| formula | theory | remark | formation energy taking Mo(s), HCl(g), H₂O(g) and H₂(g) as the reference states [eV] |
|---|---|---|---|
| MoO(OH)Cl₂ adsorbed on the Mo(321) surface | optB88-vdW//rev-vdW-DF2 | the same calculation in rev-vdW-DF2 missed its lab check | -6.82 |